Ir3Ta in P63/mmc by vdW-DF3-opt2 => density of states within about 0.2 eV of the Fermi level 0.378 states/eV per atom
FeV2NbTi2 in C2/m, ε_biax = -4.5% in the (100) plane, all other strains zero by DFT-PBEsol => energy relative to the unstrained cell 82.59 meV/atom, mean in-plane stress, positive in tension -22.08 GPa
Sn4HfS6Se4 in P3m1 by r2SCAN+D3(BJ) (remark: without LO-TO splitting) => highest zone-center phonon frequency 352 cm⁻¹
PtTi2 in I4/mmm by DFT-r2SCAN => resistivity times mean free path, ρλ (in the basal plane) 9.029 10⁻¹⁶ Ω m², resistivity times mean free path, ρλ (along c) 15.99 10⁻¹⁶ Ω m²
K4HClBr2 in P2/m by SOGGA => formation energy -1.4 eV per atom
NbAlMgSrO6 in F-43m by DFT-HSE06 => calculated band gap 3.5 eV
ordered Ga0.5Al1.5NAs in Cmm2 by r2SCAN+D3(BJ)+SOC => volume 16 Å³ per atom
CaLu2SbN in P4/mmm by PET-MAD-S 1.6 (machine-learned potential) => lowest optical phonon at the zone centre (negative if imaginary) 84.81 cm⁻¹
stannite-type CdCu2SiTe4 by vdW-DF-C09 => formation energy 0.0 eV per atom
MgCd2Zn3Se6 in Cm by r2SCAN+D3(BJ)-ATM => mean electron effective mass 0.13 electron masses
ZnSrNaAs in Imm2 by DFT-PBEsol => volume 24 Å³ per atom
ordered ScZn0.75Mg0.25 in R-3m by optPBE-vdW => volume 20 Å³ per atom
B33 NiHf by DFT-PBEsol => density of states within about 0.2 eV of the Fermi level 0.639 states/eV per atom, mean Fermi velocity 3.262 10⁵ m/s, shear modulus (Hill average) 34.34 GPa, Young's modulus (Hill average) 96.33 GPa, Poisson's ratio (Hill average) 0.403, longitudinal speed of sound in a polycrystal 4.092 km/s
NbZrSe4 in I-4m2 by PET-OMAD-S (machine-learned potential) => lowest optical phonon at the zone centre (negative if imaginary) 53.12 cm⁻¹
GaY in Cmcm by HSE03 => calculated band gap 0.0 eV
La2MgSiO6 in C2/m by DFT-HSE06 => calculated smallest direct gap 5.289 eV
SnNi6Ta in P4/mmm, under biaxial strain of -1% in the (110) plane by DFT-PBEsol => lowest optical phonon at the zone centre (negative if imaginary) 120.2 cm⁻¹
Au2SbTe in P-6m2, using the Cu2SbTe cell parameters by DFT-PBEsol (remark: doubtful) => mean Fermi velocity 11.30 10⁵ m/s
RuYNaH6 in F-43m, under biaxial strain of -2.4% in the (111) plane by DFT-r2SCAN (remark: without LO-TO splitting) => highest zone-center phonon frequency 1908 cm⁻¹
In3Ga2P4Sb in Cm, +0.75% shear strain between [100] and [010] by MACE-MPA-0 (machine-learned potential) => energy relative to the unstrained cell 0.108 meV/atom, shear stress 0.178 GPa
GaCuSeS in Cc by PET-OMat-S (machine-learned potential) => bulk modulus 67 GPa
Sn2Pd in Fm-3m by DFT-PBEsol => bulk modulus 93 GPa
Ag3SO4F in P-43m by HISS => calculated band gap 3.6 eV
Ga4AlP2Bi2Sb in Cm by PET-MAD-S 1.6 (machine-learned potential) => shear modulus (Hill average) 33.72 GPa, Young's modulus (Hill average) 83.93 GPa, highest zone-centre vibration of the computed cell 392.6 cm⁻¹, energy of mixing from Ga4AlP2Sb3 and Ga4AlP2Bi3 in the Cm structure 4.149 meV/atom, Poisson's ratio (Hill average) 0.244, longitudinal speed of sound in a polycrystal 4.163 km/s
Ba2OsO6 in P-3m1 by r2SCAN+D3(BJ) (remark: without LO-TO splitting) => highest zone-center phonon frequency 812 cm⁻¹
HfCl4 in I-42m by HSE06+D3 => lowest optical phonon at the zone centre (negative if imaginary) 50.63 cm⁻¹
10H-ZnS in P63mc, under biaxial strain of -1.5% in the (11-20) plane by MACE-MPA-0 (machine-learned potential) => energy relative to the unstrained cell 3.486 meV/atom, mean in-plane stress, positive in tension -1.844 GPa
InSrClBr2 in P21/m, under biaxial strain of +2.4% in the (001) plane by DFT-PBEsol (remark: without LO-TO splitting) => highest zone-center phonon frequency 177 cm⁻¹
CdPb4Te5 in I4/m by DFT-PBEsol => formation energy -0.3 eV per atom
Ca2Si3O8 in C2/m by DFT-PBEsol => static dielectric constant 10
Sc3GeO in Pm-3m by MACE-MPA-0 (machine-learned potential) => volume 17 Å³ per atom
Ag3C3N3TeS2 in Cm by DFT-PBEsol (remark: doubtful: it relaxed to a cell whose proportions differ from the given one's by over 8%) => hole mass (harmonic mean over directions) 0.576 m_e, shear modulus (Hill average) 7.20 GPa, Young's modulus (Hill average) 19.98 GPa, highest zone-centre vibration of the computed cell 2160 cm⁻¹, energy of mixing from AgCNS and AgCNTe in the R3m structure 3.467 meV/atom, Poisson's ratio (Hill average) 0.387